Calculated properties

AuAgIn in #160; MACE-MPA-0 (machine-learned potential); bulk modulus 63 GPa
AuCd, (11-20) film, about 8 Å thick, with Li for the outermost Cd; PBEsol; work function 3.8 eV